First-principles data

CdIn2SnO6 (R3, #146) by GGA-PBEsol (remark: doubtful) => average ε_∞ 5.138, isotropically averaged refractive index n(λ → ∞) 2.267
Cs2CdCl2Br2 (I4/mmm, #139) by GGA-PBEsol => computed bandgap energy 2.83 eV
SrZrCu2Zn2 (P-3m1) by DFT-LDA => ΔH_f -0.21 eV atom⁻¹
Sc5Co4Cu (P4/mmm) by PET-OMat-S (machine-learned potential) => bulk modulus B 106 GPa